First-principles data

Zr₂PdAu₃Al₂ (P3m1, #156) by HISS -> volume 18.0 Å3/atom
TaTiWMo (F4̄3m, #216) by PET-OMat-S (machine-learned potential) -> Hill-averaged shear modulus G_H 30.05 GPa, VRH Young's modulus 85.82 GPa, elastic stiffness coefficient c11 265.4 GPa, elastic stiffness coefficient c12 164.3 GPa, elastic stiffness coefficient c44 20.93 GPa, Poisson's ratio from the Hill-averaged bulk and shear moduli 0.428
RuSn (P6₃/mmc, #194) by SCAN -> N(E) within ~0.2 eV of E_F 0.643 states/eV per atom, average Fermi velocity 5.525 10⁵ m/s
BeZn₄SSe₄ (R3m, #160) by r2SCAN -> wavenumber of the lowest-lying optical phonon at the Brillouin zone centre (negative if imaginary) 42.42 cm^-1
Ag2O3 (Fdd2), +1.5% uniaxial strain along [001] by AM05 -> ΔE vs. the undeformed cell 0.141 meV per atom, uniaxial stress (tension positive) 0.459 GPa
CsRbMg₂Cl₆ (Fm3̄m, #225) by HSE06 -> calculated E_g 5.57 eV
CoGe2 (Pnnm) by HSE12s (remark: without LO-TO splitting) -> ω_max(Γ) 323 cm^-1
AgMnInTe₃ (P1, #1), -3% equibiaxial strain in (100) by HSE06 -> calculated E_g 1.30 eV